Calculated properties

PBE gives Ni5Cd4Ga (space group P4/m) (in the Ni5Zn4Ga lattice) a density of states within about 0.2 eV of the Fermi level of 0.499 states/eV per atom. LDA gives PbSi4C3Ge2 (space group R3m) a density of states within about 0.2 eV of the Fermi level of 0.164 states/eV per atom. rev-vdW-DF2 predicts that 1T'-tantalum ditelluride (space group C2/m) has a density of states within about 0.2 eV of the Fermi level of 0.379 states/eV per atom. PBE gives TiIrAl2 (space group I4/mmm) a density of states within about 0.2 eV of the Fermi level of 0.779 states/eV per atom, a mean Fermi velocity of 2.750 10⁵ m/s, a spin polarisation near the Fermi level of 78.65 % and a largest spin moment on one atom of 0.911 μB. PBEsol+D3(BJ) predicts that ZnSn3 (space group P63/mmc) has a density of states within about 0.2 eV of the Fermi level of 0.487 states/eV per atom. PBEsol gives SrCaRu2O6 (space group I-42m) (under uniaxial strain of +1% in the [100] direction) a density of states within about 0.2 eV of the Fermi level of 0.828 states/eV per atom. r2SCAN gives CoNiGe2 (space group P21) a density of states within about 0.2 eV of the Fermi level of 0.467 states/eV per atom. PBEsol predicts that FeZn3C4 (space group Immm) (P = 8 GPa) has a density of states within about 0.2 eV of the Fermi level of 0.284 states/eV per atom. PBEsol gives Pd3Ni3GeSi2 (space group Pm) a density of states within about 0.2 eV of the Fermi level of 0.247 states/eV per atom. PBEsol gives LaNiSi (space group I41md) (-1% (001) biaxial strain) a density of states within about 0.2 eV of the Fermi level of 0.729 states/eV per atom. vdW-DF-cx gives β-iron monoboride a density of states within about 0.2 eV of the Fermi level of 0.809 states/eV per atom. PBE+D3(BJ) gives MoVS3Se (space group P3m1) (-1.2% (0001) biaxial strain) a density of states within about 0.2 eV of the Fermi level of 0.371 states/eV per atom, a spin polarisation near the Fermi level of -34.44 %, a largest spin moment on one atom of 0.640 μB, an energy relative to the unstrained cell of 3.954 meV/atom and a mean in-plane stress, positive in tension of -2.984 GPa. WC predicts that AgInPCl (space group P-6m2) has a density of states within about 0.2 eV of the Fermi level of 0.548 states/eV per atom and a mean Fermi velocity of 5.090 10⁵ m/s. revPBE predicts that Ta2VMn (space group P2/m) (+1% (001) biaxial strain) has a density of states within about 0.2 eV of the Fermi level of 0.994 states/eV per atom and a mean Fermi velocity of 3.698 10⁵ m/s. SCAN predicts that Au2PdNiSi4 (space group Pm) has a density of states within about 0.2 eV of the Fermi level of 0.341 states/eV per atom. LDA predicts that chromium aluminum carbide MAX phase has a density of states within about 0.2 eV of the Fermi level of 0.817 states/eV per atom.